When Zn6Se2Te3S (P1, no. 1) is calculated with DFT (r2SCAN), the conduction-band effective mass is 0.14 m_0. When magnesium zirconium nitride (MgZr3N) (Pmmm, no. 47) ((100) biaxial strain, ε_∥ = -3.6%, ε_⊥ = 0) is calculated with DFT (r2SCAN), the mean NN distance is 2.376 Å, the minimum first-shell distance around Zr is 2.133 Å and the distance from zirconium to the furthest atom in its first coordination sphere is 2.243 Å.